{"formula": "LiBeAs", "sg": "P4/nmm", "xc": "HSE", "calculated band gap Eg [eV]": 1.6}
{"formula": "monoclinic yttrium oxybromide", "sg": "C2/m, No. 12", "xc": "r2SCAN+D4", "calculated band gap Eg [eV]": 4.8}
{"formula": "cubic InTi3N", "sg": "Pm-3m, No. 221", "xc": "r²SCAN", "calculated band gap Eg [eV]": 0.0}